First-principles data

- vacancy on the O sublattice at the 180° ferroelectric domain wall on (100) in polar orthorhombic (Pca2₁) Hf0.5Zr0.5O2, with the tetragonal pattern reversed and the polar layers in register, cations ordered in planes that alternate along c, charge +2, defect at (0.25, 0.75, 0.25) of the non-polar parent's cell, 3-fold O site, one defect per 51 Å² of wall: r2SCAN on r2SCAN+rVV10 geometries (remark: not checked against measurements; uncorrected for its images' field, which can attract the wall) energy difference between the two domains (absolute value) 0.010 eV
- amorphous 1:2:1 indium-gallium-zinc oxide, Ga atom (bonded to 4 O and 1 H; to 5 O without the defect; 2.06 Å from the defect) at interstitial H (charge -1; as H on metal; nearest metals Zn at 1.5 Å, Ga at 2.1 Å, In at 3.3 Å, Zn at 3.4 Å and Ga at 3.5 Å): LAK on r2SCAN geometries (remark: such values missed their lab check; a learned potential made the glass; usually not the lowest form at this charge; includes a lasting rearrangement of the glass) ⁷¹Ga quadrupolar coupling constant C_Q -10.8 MHz
- 2H-MoS2 (P63/mmc) containing 2.3×10²¹ cm⁻³ substitutional N_S defects (6.25% of S sites), layered crystal in bulk form, neutral dopant superlattice, r2SCAN+rVV10 cell parameters of the undoped host, SOC excluded: r2SCAN on r2SCAN+rVV10 geometries (remark: not checked against measurements; its carriers are neither clearly free nor bound) energy of the conduction valley at K relative to the band edge (undoped host) 0.065 eV, change on doping in the energy of the conduction valley at K relative to the band edge -0.266 eV
- CHC/Al3Ta(110) adlayer system with Al termination, slab area 1.4 × 10⁻¹⁴ cm² per cell: r2SCAN+rVV10//rev-vdW-DF2 (remark: not checked against measurements; the surface itself rearranges; at best metastable in rev-vdW-DF2; may be far too high, as forms that rebuild the surface were set aside) ΔE_f per adsorbate at 8.6 nm^-2 vs. CH4(g) and H2(g), mean 3.77 eV
- Al8Mo3 (#12), off-stoichiometric, +0.2 at.% Al, cell angle beta = 101 deg: PBEsol + transition-state theory with r2SCAN vibrations (remark: the same calculation in r2SCAN missed its lab check on diffusion in compounds; a lower path may exist) Arrhenius activation energy of the a-axis net-transport diffusion coefficient (not the tracer one) of Mo at 300 °C 4.53 eV, log₁₀ of the a-axis Mo diffusivity for net mass transport (not the tracer diffusivity) in cm²/s at 100 °C -63.4, log₁₀ of the a-axis Mo diffusivity for net mass transport (not the tracer diffusivity) in cm²/s at 300 °C -42.0, log₁₀ of the a-axis Mo diffusivity for net mass transport (not the tracer diffusivity) in cm²/s at 400 °C -36.1
- gas-phase negative ion formation via e⁻ + Si2F6 → SiF3SiF2⁻ + F, parent molecule: hexafluorodisilane: ωB97M-V//ωB97X-D3(BJ) (remark: not checked against measurements) 0 K thermochemical threshold energy 4.12 eV
- gas-phase dissociative electron attachment e⁻ + WCp(CO)2(NO) → WCp(CO)(NO)⁻ + CO: B2GP-PLYP-D3(BJ)//ωB97X-D3(BJ) (remark: not checked against measurements; spin-contaminated) 0 K thermochemical threshold energy 1.44 eV
- wurtzite AlN with 4.17% B on the cation sublattice, (0001) film, in-plane biaxial strain -2%, a single quasi-random Al46B2N48 configuration, best (lowest) unconstrained path found for reversing P in 48 f.u.: GGA-PBEsol (remark: not checked against measurements) activation barrier for ferroelectric switching 92.8 meV per formula unit
- CHCHCHCHC(a) → CHCHC(a) + C2H2(a) on the molybdenum (321) surface: harmonic transition-state theory on RPBE//rev-vdW-DF2 log10 of the forward rate constant in s⁻¹ at 200 °C 5.9, log10 of the forward rate constant in s⁻¹ at 300 °C 7.2, log10 of the forward rate constant in s⁻¹ at 400 °C 8.1, common logarithm of the rate constant of the back reaction in s⁻¹ per site, at 300 °C and unit coverages -1.1
- aqueous-phase deprotonation reaction [CoCl(H2O)5]²⁺ → [CoCl(OH)(H2O)4]⁺ + H⁺: ωB97M-V/SMD//B3LYP-D4 with 12 explicit outer waters (remark: this method missed its lab check; the method's mean absolute error on like measurements is 1.6 log units; a species may have a lower form) negative base-10 logarithm of the acid dissociation constant at 25 °C 4.3, standard molar Gibbs energy of reaction at 25 °C 24.5 kJ/mol
- loss of one O atom from adsorbed CHCHO to the Ir(211) surface, leaving C2H2* and O*: harmonic transition-state theory on RPBE//rev-vdW-DF2 log10 of the forward rate constant in s⁻¹ at 200 °C -1.2, log10 of the forward rate constant in s⁻¹ at 300 °C 1.2, log10 of the forward rate constant in s⁻¹ at 400 °C 2.9, common logarithm of the rate constant of the back reaction in s⁻¹ per site, at 300 °C and unit coverages -2.7
- formation of cyclo[CH2CHCHCHCHCH]* and H* from 1,3-cyclohexadiene adsorbed on Rh(211), chd: 1,3-cyclohexadiene: optB88-vdW//rev-vdW-DF2 (remark: not checked against measurements) reaction energy with each species adsorbed separately -0.24 eV